* perovskite CuSeO3 (Pnma), at 300 K: DFT (r2SCAN) lattice thermal conductivity 5.2 W/(m K), isotopically pure lattice thermal conductivity 5.3 W/(m K), lattice thermal conductivity in 100 nm grains 3.9 W/(m K), lattice thermal diffusivity 1.9 mm²/s, isochoric heat capacity 2.72 MJ/(m³ K), heat capacity weighted anharmonic linewidth percent of frequency 2.0
* GaAgSe<sub>2</sub> (P-4m2, No. 115), evaluated at temperature T = 300 K: r²SCAN+rVV10 lattice thermal conductivity within one 100 nm grain (a) 1.2 W/(m K), lattice thermal conductivity within one 100 nm grain (b) 1.2 W/(m K), lattice thermal conductivity within one 100 nm grain (c) 0.62 W/(m K)
* Ga<sub>5</sub>Ba<sub>6</sub>O (R-3c, No. 167): DFT (r2SCAN) (remark: without LO-TO splitting) highest zone-center phonon frequency 220 cm⁻¹
* Bi<sub>2</sub>AgO<sub>4</sub> (P4/ncc, No. 130): DFT (r2SCAN) mean phonon frequency (Ag) 159 cm-1, mean phonon frequency (Bi) 102 cm-1, mean phonon frequency (O) 369 cm-1